First-principles data

Formula, Space group, System, Method, Remark, Surface energy γ [J/m²]
Sc4ZnC2Bi, P-6m2, "(11-20) slab, film thickness 8.4 Å", r²SCAN, -, 1.2
ScIrCoGa, F-43m, "(110) surface, 6.4 Å film", HSE06, doubtful: it includes the strain energy of another functional's geometry, 2.1